First-principles data

Within LAK on r2SCAN geometries, a Ga atom (bonded to 4 O; 3.62 Å from the defect) at an O vacancy (charge +2; the missing O was bonded to 2 In and 1 Ga; nearest metals Ga at 2.0 Å, Ga at 2.4 Å, In at 2.4 Å, In at 3.0 Å and Ga at 3.0 Å) in amorphous multicomponent oxide with In, Ga and Zn cations in a mole ratio of 1:3:2 (remark: such values missed their lab check; a learned potential made the glass; includes a lasting rearrangement of the glass) is found to have a ⁷¹Ga quadrupolar coupling constant C_Q of -12.9 MHz.
Within RPBE ΔSCF on r2SCAN+rVV10 geometries, a C atom (in C5H5; bonded to H and 2 C, and to Ru of the surface; C-C 1.42 to 1.46 Å, C-surface Ru 2.40 Å; one of 2 alike) of the adsorbed product of the step RuCp2 → Ru(C5H5)* + C5H5* on Ru(0001), with a quarter layer of O in hcp hollows (2×2) (coverage 0.99 per nm²) (remark: its lab check passed, but had no case like this; the product may have lower forms) is found to have a C 1s core-level binding energy (CLBE, Fermi-level reference, aligned to one measured peak) of 284.32 eV.
Within transition-state theory on optB88-vdW//r2SCAN+rVV10, tetrakis(dimethylamido)hafnium adsorbed on a full inhibitor layer of bis(dimethylamino)dimethylsilane (bound by SiMe2(NMe2)2 + H* → SiC4H12N* + C2H7N; 0.7 per nm²) on methylated amorphous SiO2 (a model of SiOCH), with 2.8 Si-CH3 and 1.4 OH per nm² (1.45 nm² cell, gas at 10 Pa) (remark: not checked against measurements; one patch of a glass that a learned potential made; the slab may have a lower form; with estimated vibrations) is found to have a log10 of the equilibrium site occupancy (fraction of sites) by the intact molecule at 250 °C, neglecting reactions of -5.2.
a shorted FeCAP made of (001)-oriented Pca21 Hf$_{0.5}$Zr$_{0.5}$O$_{2}$ and W(110) electrodes (8 cation planes thick, ordered alloy, bcc W strained to fit the film, single domain, polarization counted from cubic fluorite, with Si in place of all the outermost cations at its top interface, polarized away from the top interface) was studied in TASK on r2SCAN+rVV10 geometries (remark: not checked against measurements; an interface reacted), where its top-interface CBO shift from the stoichiometric-interface value equals 0.08 eV.
the reaction IrCl(CO)3(g) + HCOOH(g) → Ir(s) + CO2(g) + 3 CO(g) + 1/2 H2(g) + HCl(g) was studied in RPBE//rev-vdW-DF2 (remark: this method missed its lab check, putting depositions too far uphill), where its reaction energy from total electronic energies equals 1.92 eV, its Gibbs free energy change at 200 °C for gaseous reactants and products each at 1 bar equals -0.57 eV, its Gibbs free energy change at 300 °C for gaseous reactants and products each at 1 bar equals -1.02 eV and its Gibbs free energy change at 400 °C for gaseous reactants and products each at 1 bar equals -1.47 eV.
the gas-phase reaction Mo(vtms)(CO)5 → Mo(CO)5 + SiMe3(vinyl) (vtms: vinyltrimethylsilane) was studied in a collision-limit estimate on CCSD(T)//PBE0-D3(BJ) (remark: not checked against measurements), where its upper bound on log10(k∞/s⁻¹) at 200 °C equals 5.2, its upper bound on log10(k∞/s⁻¹) at 300 °C equals 7.7 and its upper bound on log10(k∞/s⁻¹) at 400 °C equals 9.5.
C on the Si sublattice at the (101) twin in C54 TiSi$_{2}$ (2.49 solute atoms nm⁻², cell setting with a shortest and c longest) was studied in LAK + Landauer transport (remark: the same calculation in r2SCAN missed its lab check on pure metals' clean boundaries; may not be converged), where its solute-induced increase in specific grain boundary resistance equals 0.3 fΩ m², its resistance-area product equals 1.27 fΩ m², its average reflection probability R equals 45.0 % and its Landauer–Büttiker conductance per unit area equals 0.3559 ×10¹⁵ S/m².
C on O's site in HfZrO4 (Pc) (polar orthorhombic phase, Hf and Zr in alternate (001) planes, charge -2, on the O site with 2 Hf at 2.12 to 2.24 Å and 2 Zr at 2.15 to 2.26 Å, atom: O with 2 Hf at 2.10 to 2.16 Å and 1 Zr at 2.12 Å, 4.2 Å from the defect) was studied in r2SCAN, where its O Bader charge q (ground state) equals -1.33 e and its O Bader charge variation ΔQ with respect to the perfect lattice equals -0.01 e.
Within B3LYP-D4/C-PCM, TS1 for Ga-As hydrolysis of GaCl$_{2}$(H$_{2}$O)-AsH$_{2}$ (GaAs cluster model) in water (3 further explicit waters, in pure water, hydrolysis; at this point: H transfer) is found to have a r(Ga–As_leaving) of 2.436 Å and an imag. freq. (abs. value) of 889 1/cm.
rutile TiO$_{2}$ codoped with 1 Lu_Ti and 1 Ta_Ti per 8 f.u. (minimum-energy configuration among those examined, no residual stress, sp. gr. Cm) was studied in HSE06 on r2SCAN+rVV10 geometries (remark: not checked against measurements; 4f levels left out), where its calculated E$_{gap}$ equals 3.6 eV.
Si on Ga's site next to a vacancy of Ga in wurtzite GaN (P63mc) (charge 0, spin 1, about C1 symmetry, nucleus: Ga with 4 N at 1.93 to 1.95 Å, 3.89 Å from the atom with the most spin, mean of 2 alike) was studied in HSE06 (remark: the ground state is unsure), where its e²qQ/h for ⁶⁹Ga equals 11.9 MHz, its electric field gradient asymmetry parameter equals 0.12, its site spin magnetisation (Voronoi-cell integration) equals -0.005 electrons, its local s-channel spin population (PAW-sphere projection) equals -0.006 electrons, its p-orbital spin population in the atom's PAW sphere equals -0.011 electrons and its integrated d spin density inside the atomic PAW sphere equals 0.009 electrons.
A C atom (in C2H5S; bonded to 2 H, C and S) of the adsorbed product of the step OH* + EtSH → SEt* + H2O on hydroxyl-covered monoclinic HfO$_{2}$($\bar{1}$11) with OH densities of 2.3 nm⁻² (terminal) and 2.3 nm⁻² (bridging) (surface concentration Γ = 0.76 nm⁻²) was studied in r2SCAN ΔSCF on r2SCAN+rVV10 geometries (remark: not checked against measurements; the product may have lower forms), where its core-level C 1s binding-energy shift (relative to C bonded to 2 H, C and S in gaseous EtSH) equals -1.83 eV, its initial-state part of the C 1s shift (relative to C bonded to 2 H, C and S in gaseous EtSH) equals -0.27 eV and its final-state (screening) part of the C 1s shift (relative to C bonded to 2 H, C and S in gaseous EtSH) equals -1.56 eV.
Within HSE06, a substitutional La impurity at the Ta site (La$_{Ta}$) in B-tantalum pentoxide (remark: less sure for a partly filled d or f shell; the host's gap is unsure) is found to have a (2+/0) transition level above the valence band of 1.27 eV, a (2+/0) transition level below the conduction band of 3.49 eV, a (0/2-) transition level above the valence band of 1.70 eV and a (0/2-) transition level below the conduction band of 3.06 eV.
Within harmonic transition-state theory on RPBE//rev-vdW-DF2, the elementary step CHOH* → CH* + OH* on TiN(100) with mixed N/Ti termination is found to have a base-10 logarithm of the forward reaction rate constant in s⁻¹ at 200 °C of 10.5, a base-10 logarithm of the forward reaction rate constant in s⁻¹ at 300 °C of 11.0, a base-10 logarithm of the forward reaction rate constant in s⁻¹ at 400 °C of 11.3 and a common logarithm of the rate constant of the back reaction in s⁻¹ per site, at 300 °C and unit coverages of 2.6.
MeOH adsorbed on amorphous InGaZnO4 with 6.9 OH per nm² (coverage 0.86 per nm², reacted: split into CH3O (on Ga) and H (on O), 1 O-H bond opened) was studied in rev-vdW-DF2//r2SCAN+rVV10 (remark: not checked against measurements; one small patch, and a learned potential made the glass; the surface is metastable, as it has a lower form; other products may be lower), where its reaction energy for chemisorption from the gas, with reaction at the surface (negative = exothermic) equals -1.11 eV.
Within RPBE-D3(0) on r2SCAN+rVV10 geometries, one H2 molecule on free-standing monolayer h-BN with a divacancy (remark: r2SCAN+rVV10 missed its lab check on the few such cases measured; the molecule can also react with the sheet) is found to have an E(physisorbed system) − E(clean surface) − E(free adsorbate) of -0.064 eV.
Within ωB97M-V//ωB97X-D3(BJ), gaseous Rh(allyl)2⁻ (anion of: bis(allyl)rhodium) is found to have a spin degeneracy of the electronic ground state of 1.
The reaction Si-H* + SiCl4 → Si-SiCl3* + HCl on H/Si(100)-(2×1) at one H per dimer atom (surface cell area 1.18 nm², p = 10 Pa) was studied in transition-state theory on optB88-vdW//r2SCAN+rVV10 (remark: r2SCAN+rVV10 missed its lab check on sticking probabilities; an upper limit; other bonds change too; with estimated vibrations), where its log10 of the net rate per site in s⁻¹ at 150 °C, ignoring competing reactions equals -17.3, its log10 of the net rate per site in s⁻¹ at 250 °C, ignoring competing reactions equals -13.9, its log10 of the net rate per site in s⁻¹ at 350 °C, ignoring competing reactions equals -11.6 and its log10 of the net rate per site in s⁻¹ at 450 °C, ignoring competing reactions equals -9.9.
Within r2SCAN+rVV10, polar o-HfO$_{2}$ with 25% of the cations replaced by Zr (zero stress, single Hf$_{24}$Zr$_{8}$O$_{64}$ SQS, homogeneous polarization switching via Pbcm, O ions crossing the cation planes) (remark: this method missed its lab check; real films switch at far lower fields) is found to have a theoretical intrinsic coercivity from the steepest slope of the polarization-reversal path, forward of 16.5 MV/cm and an E$_{c}$,int from the path's maximum slope, backward direction of 16.5 MV/cm.
Within LAK + Boltzmann transport with a constant mean free path, Cu3Au-type Pd$_{3}$Sn (cell and coordinates from the r²SCAN meta-GGA) (remark: the same calculation in r2SCAN missed its lab check) is found to have an initial slope dρ_H/dB of the ordinary Hall resistivity at 295 K (negative if electron-like) of 30.8 ×10⁻¹⁰ m³/C.
the reaction Ta((CH3)3CN)(N(CH3)2)3* → Ta((CH3)3CN)(CH3NCH2)(N(CH3)2)2* + H* on Si-terminated TaSi2(10-12) was studied in rev-vdW-DF2 (remark: this method missed its lab check), where its forward activation barrier from the adsorbed reactant equals 1.22 eV and its transition-state energy referenced to the vapour-phase reactant equals -1.07 eV.
Within HSE06, t-Hf$_{0.5}$Zr$_{0.5}$O$_{2}$:Gd (P42/nmc) with 6.25% Gd on the cation sublattice and 1.56% charge-compensating V_O on the O sublattice (zero external stress, random alloy modelled by one Hf$_{15}$Zr$_{15}$Gd$_{2}$O$_{63}$ SQS) (remark: not checked against measurements; the tetragonal cell is distorted, and is tetragonal only on average; 4f levels left out) is found to have a calculated E$_{gap}$ (counting any defect levels) of 5.7 eV.
Li4La3Ge4 (Immm) (r2SCAN structure, axes a < b < c) was studied in r2SCAN + Boltzmann transport with a constant relaxation time (remark: this method missed its lab check on Hall coefficients for a constant mean free path; so anisotropic that a polycrystal's value can lie far from the mean), where its ordinary Hall effect (OHE) coefficient in a weak a-axis magnetic field at 295 K (negative for electrons) equals -2.42 ×10⁻¹⁰ m³/C, its ordinary R$_{H}$ at 295 K (H ∥ b, low-field limit, negative if electron-like) equals 7.07 ×10⁻¹⁰ m³/C, its ordinary Hall resistivity per unit field ρ$_{H}$/B at 295 K for weak B along c (negative for electron-like conduction) equals 15.8 ×10⁻¹⁰ m³/C and its ordinary Hall effect (OHE) coefficient averaged over orientations at 295 K (weak field, negative for electrons) equals 6.81 ×10⁻¹⁰ m³/C.
Within PBE0-D3(BJ)//ωB97X-D3(BJ), the gas-phase addition MoOCl4 + BCl3 → Mo(BCl2O)Cl5 (remark: not checked against measurements) is found to have an enthalpy change at 298 K from the separated reactants to the singlet activated complex of step 2 of 2 of 31.0 kJ/mol.
gaseous PtI3 (name: platinum triiodide) was studied in ωB97X-D3(BJ), where its minimum center–ligand bond length r(Pt–I) equals 2.445 Å, its longest Pt(center)–I(ligand) distance equals 2.480 Å, its smallest ∠(I–Pt–I) equals 107 ° and its largest angle subtended at Pt by two I atoms equals 146 °.
the solute HNCS in liquid H2O (singlet, protonated at N; ligand, in any protonation state: thiocyanate) was studied in B3LYP-D4/C-PCM with no outer waters, where its N–H bond length for the most positively charged H equals 1.017 Å and its zero-point vibrational energy (ZPVE) equals 47.0 kJ/mol.
the gas-phase dissociation Hf(MeCp)2Me(OMe) → Hf(MeCp)2Me + OCH3 was studied in ωB97M-V//ωB97X-D3(BJ) (remark: not checked against measurements), where its bond cleavage energy at 0 K equals 4.62 eV.
Within r2SCAN + defect scattering theory, interstitial N in Al3Zr (I4/mmm) (D023 structure) (remark: not checked against measurements; another form has nearly the same energy) is found to have an orientationally averaged specific residual resistivity (dilute limit) of 22.8 μΩ cm per at.%, a Δρ$_{0}$,a/c in the dilute limit of 14.3 μΩ cm per at.% and an out-of-plane (c-axis) residual resistivity per at.%, dilute limit of 39.8 μΩ cm per at.%.
Within harmonic transition-state theory on optB88-vdW//rev-vdW-DF2, the reaction Al(CH3)2Cl* + ScBr3* → Al(CH3)2BrCl* + ScBr2* on Al/Sc-terminated Al3Sc(111) (remark: the same calculation in rev-vdW-DF2 missed its lab check on barriers; a lower path, on which other bonds change too, may exist; only an estimate, as no saddle converged) is found to have a log10 of the forward rate constant in site⁻¹ s⁻¹ at 200 °C and unit coverages of -1.3, a log10 of the forward rate constant in site⁻¹ s⁻¹ at 300 °C and unit coverages of 1.3, a log10 of the forward rate constant in site⁻¹ s⁻¹ at 400 °C and unit coverages of 3.1 and a common logarithm of the rate constant of the back reaction in s⁻¹ per site, at 300 °C and unit coverages of 10.0.
Within ωB97X-D3(BJ), gaseous MgCpH⁻ (doublet, anion of: (cyclopentadienyl)hydridomagnesium) (remark: more diffuse functions might bind the anion more; the ion is at best metastable) is found to have a minimum center–ligand bond length r(Mg–C) of 2.400 Å, a longest Mg(center)–C(ligand) distance of 2.472 Å, a r(Mg-H) (center to ligand) of 1.757 Å and a Cp(centroid)–Mg–H angle of 129 °.
Within r2SCAN on r2SCAN+rVV10 geometries, an O atom (in C2H4O; bonded to C, and to Si of the surface) of reacted MeCHO (turned into C2H6NO (with NH2 from the slab, on Si)) on amorphous Si2N2O with 1.7 NH2, 3.4 OH and 3.4 NH per nm² (coverage 0.85 per nm²) (remark: one small patch, and a learned potential made the glass; the surface is metastable, as it has a lower form; other products may be lower) is found to have a ground-state q$_{Bader}$(O) of -1.42 e, an atoms-in-molecules (AIM) charge on O with the core vacancy present and its charge counted of -0.80 e and an increase in the adsorbate's Bader electron population with the core hole (an overestimate of the charge transfer) of 0.29.
Within ωB97X-D3(BJ), the oxidative addition reaction IrCl3 + NH3 → IrH(NH2)Cl3 in the gas phase is found to have a Hirshfeld charge q_Ir in reactant 1 of 0.28 e, a length of the reacting N–H bond in the second reactant of 1.01 Å, a Mayer bond order (MBO) of the reactive N–H bond in the second reactant of 1.00 and a Hirshfeld atomic charge q(N) in the second reactant of -0.33 e.